Within r2SCAN, intermetallic Cr3Ni12Zn (P4/mmm) is found to have a Drude plasma frequency of 2.88 eV, an rms band velocity at the Fermi level of 1.93 ×10⁵ m/s, a resistivity–mean free path product (ρλ) of 14.7 ×10⁻¹⁶ Ω m², a smallest principal plasma frequency of 1.69 eV, a highest plasma frequency ωp in any direction of 3.31 eV and a product of resistivity and electron mean free path along the most favourable axis of 11.0 ×10⁻¹⁶ Ω m².
Within r2SCAN, intermetallic Ca2AgGa7 (P4mm) is found to have a Drude plasma frequency of 5.12 eV, an rms band velocity at the Fermi level of 9.98 ×10⁵ m/s, a resistivity–mean free path product (ρλ) of 19.6 ×10⁻¹⁶ Ω m², a smallest principal plasma frequency of 1.60 eV, a highest plasma frequency ωp in any direction of 6.16 eV and a product of resistivity and electron mean free path along the most favourable axis of 13.7 ×10⁻¹⁶ Ω m².
intermetallic Sr3Ca12Zn (P4/mmm) was studied in r2SCAN, where its Drude plasma frequency equals 2.80 eV, its rms band velocity at the Fermi level equals 3.14 ×10⁵ m/s, its resistivity–mean free path product (ρλ) equals 22.5 ×10⁻¹⁶ Ω m², its smallest principal plasma frequency equals 2.53 eV, its highest plasma frequency ωp in any direction equals 2.93 eV and its product of resistivity and electron mean free path along the most favourable axis equals 21.0 ×10⁻¹⁶ Ω m².
sodium iridium boride (NaIr3B2) (P6/mmm) was studied in r2SCAN, where its Drude plasma frequency equals 5.35 eV, its rms band velocity at the Fermi level equals 6.15 ×10⁵ m/s, its resistivity–mean free path product (ρλ) equals 12.6 ×10⁻¹⁶ Ω m², its smallest principal plasma frequency equals 4.73 eV, its highest plasma frequency ωp in any direction equals 6.41 eV and its product of resistivity and electron mean free path along the most favourable axis equals 8.62 ×10⁻¹⁶ Ω m².
Within r2SCAN, intermetallic LaNi3Ir2 (Cmmm) is found to have a Drude plasma frequency of 3.94 eV, an rms band velocity at the Fermi level of 3.38 ×10⁵ m/s, a resistivity–mean free path product (ρλ) of 11.8 ×10⁻¹⁶ Ω m², a smallest principal plasma frequency of 3.54 eV, a highest plasma frequency ωp in any direction of 4.41 eV and a product of resistivity and electron mean free path along the most favourable axis of 10.2 ×10⁻¹⁶ Ω m².
Within r2SCAN, intermetallic MgAu5Al (P4/mmm) is found to have a Drude plasma frequency of 7.40 eV, an rms band velocity at the Fermi level of 11.3 ×10⁵ m/s, a resistivity–mean free path product (ρλ) of 10.7 ×10⁻¹⁶ Ω m², a smallest principal plasma frequency of 7.21 eV, a highest plasma frequency ωp in any direction of 7.75 eV and a product of resistivity and electron mean free path along the most favourable axis of 10.2 ×10⁻¹⁶ Ω m².
Within r²SCAN+rVV10, Tc2Br8F (P-1) is found to have a Drude plasma frequency of 0.82 eV, an rms band velocity at the Fermi level of 1.32 ×10⁵ m/s, a resistivity–mean free path product (ρλ) of 102 ×10⁻¹⁶ Ω m², a smallest principal plasma frequency of 0.47 eV, a highest plasma frequency ωp in any direction of 1.16 eV and a product of resistivity and electron mean free path along the most favourable axis of 54.8 ×10⁻¹⁶ Ω m².
intermetallic Ca8Zn2Ga (Cm) was studied in r2SCAN, where its Drude plasma frequency equals 1.91 eV, its rms band velocity at the Fermi level equals 2.71 ×10⁵ m/s, its resistivity–mean free path product (ρλ) equals 39.7 ×10⁻¹⁶ Ω m², its smallest principal plasma frequency equals 1.65 eV, its highest plasma frequency ωp in any direction equals 2.09 eV and its product of resistivity and electron mean free path along the most favourable axis equals 34.5 ×10⁻¹⁶ Ω m².
Within r2SCAN, ordered ScGa0.5Al0.5 (Pmma) is found to have a Drude plasma frequency of 3.48 eV, an rms band velocity at the Fermi level of 4.65 ×10⁵ m/s, a resistivity–mean free path product (ρλ) of 20.2 ×10⁻¹⁶ Ω m², a smallest principal plasma frequency of 3.38 eV, a highest plasma frequency ωp in any direction of 3.62 eV and a product of resistivity and electron mean free path along the most favourable axis of 19.2 ×10⁻¹⁶ Ω m².
intermetallic WRhPt6 (I4/mmm) was studied in r2SCAN, where its Drude plasma frequency equals 4.11 eV, its rms band velocity at the Fermi level equals 2.95 ×10⁵ m/s, its resistivity–mean free path product (ρλ) equals 10.3 ×10⁻¹⁶ Ω m², its smallest principal plasma frequency equals 3.51 eV, its highest plasma frequency ωp in any direction equals 4.38 eV and its product of resistivity and electron mean free path along the most favourable axis equals 9.20 ×10⁻¹⁶ Ω m².
intermetallic Pd7CuAu4 (P-1) was studied in r2SCAN, where its Drude plasma frequency equals 4.06 eV, its rms band velocity at the Fermi level equals 3.44 ×10⁵ m/s, its resistivity–mean free path product (ρλ) equals 13.5 ×10⁻¹⁶ Ω m², its smallest principal plasma frequency equals 3.55 eV, its highest plasma frequency ωp in any direction equals 4.58 eV and its product of resistivity and electron mean free path along the most favourable axis equals 11.6 ×10⁻¹⁶ Ω m².
Within r2SCAN, intermetallic YSc3Pd2 (Pmc2_1) is found to have a Drude plasma frequency of 1.93 eV, an rms band velocity at the Fermi level of 1.72 ×10⁵ m/s, a resistivity–mean free path product (ρλ) of 24.1 ×10⁻¹⁶ Ω m², a smallest principal plasma frequency of 1.48 eV, a highest plasma frequency ωp in any direction of 2.35 eV and a product of resistivity and electron mean free path along the most favourable axis of 17.2 ×10⁻¹⁶ Ω m².
Within r2SCAN, intermetallic AgAu2 (Immm) is found to have a Drude plasma frequency of 8.18 eV, an rms band velocity at the Fermi level of 13.4 ×10⁵ m/s, a resistivity–mean free path product (ρλ) of 10.0 ×10⁻¹⁶ Ω m², a smallest principal plasma frequency of 7.92 eV, a highest plasma frequency ωp in any direction of 8.45 eV and a product of resistivity and electron mean free path along the most favourable axis of 9.65 ×10⁻¹⁶ Ω m².
bismuth tin oxide (Bi6SnO12) (R-3) was studied in r2SCAN, where its Drude plasma frequency equals 0.95 eV, its rms band velocity at the Fermi level equals 1.11 ×10⁵ m/s, its resistivity–mean free path product (ρλ) equals 65.7 ×10⁻¹⁶ Ω m², its smallest principal plasma frequency equals 0.80 eV, its highest plasma frequency ωp in any direction equals 1.02 eV and its product of resistivity and electron mean free path along the most favourable axis equals 59.4 ×10⁻¹⁶ Ω m².
Within r²SCAN+rVV10, Ca2IrSb2 (C2/m) is found to have a Drude plasma frequency of 2.94 eV, an rms band velocity at the Fermi level of 4.16 ×10⁵ m/s, a resistivity–mean free path product (ρλ) of 26.2 ×10⁻¹⁶ Ω m², a smallest principal plasma frequency of 1.93 eV, a highest plasma frequency ωp in any direction of 3.61 eV and a product of resistivity and electron mean free path along the most favourable axis of 19.6 ×10⁻¹⁶ Ω m².
yttrium platinum phosphide (YPt8P2) (C2/m) was studied in r2SCAN, where its Drude plasma frequency equals 3.65 eV, its rms band velocity at the Fermi level equals 4.46 ×10⁵ m/s, its resistivity–mean free path product (ρλ) equals 18.5 ×10⁻¹⁶ Ω m², its smallest principal plasma frequency equals 3.16 eV, its highest plasma frequency ωp in any direction equals 3.98 eV and its product of resistivity and electron mean free path along the most favourable axis equals 16.4 ×10⁻¹⁶ Ω m².